When a Pbcn HfO₂ (101) slab in vacuum (8 cation layers) (reference cell for hkl: 4.9 × 5.7 × 5.2 Å, adsorbate loading per face: 3 H₂O per 41 Å²) is calculated with one-shot HSE06 on r2SCAN+rVV10 orbitals and geometries (remark: this method missed its lab check; sensitive to the arrangement of H; the k-mesh can miss a band edge), the ionisation energy (from the bulk band edge, mean of both faces) is 7.62 eV.